r²SCANh gives P4 Se11 Te1 Ti2 [P1, triclinic] a calculated direct band gap of 1.84 eV, a calculated fundamental gap including spin–orbit effects of 1.77 eV, a D_calc of 3.68 g/cm^3 and an E_compound − E_competing phases of 19 meV/atom.
r²SCANh predicts that Ir1 O12 Rh3 W2 [Cmm2, orthorhombic] has a net spin moment of 0.0 μ_B/atom.
DD-r²SCANH with spin-orbit coupling predicts that I1 Nb1 O2 [Pnma, orthorhombic] has a DD-r2SCANH minimum direct gap minus fundamental gap of 0.21 eV.
r²SCAN+U gives PrEuTiO4 [P-1] (remark: 4f moments left out) a highest magnetic moment on any atom of 6.69 Bohr magnetons, a μ_0M_s of 0.00 T and a ferromagnetic stabilization energy relative to the lowest competing magnetic order of -8 meV per magnetic atom.
DFT-HSE06 gives Li2 Mn1 O4 Si1 [Pmn21, orthorhombic] a calculated direct band gap of 4.93 eV, a D_calc of 3.18 g/cm^3 and an E_compound − E_competing phases of -28 meV/atom.
DFT-r2SCAN gives Ca1 Cu2 O2 [I41/amd, tetragonal] a net spin moment of 0.0 μ_B/atom.
DFT-r2SCAN predicts that Gd2Hf2O7 [Fd-3m] has an atomic volume of 13 Å3/atom.
r²SCAN+rVV10 predicts that Ge1 S1 Se3 [P1, triclinic] has a D_calc of 4.30 g/cm^3, an E_compound − E_competing phases of 25 meV/atom and a crystal binding energy relative to isolated atoms of 3.23 eV atom⁻¹.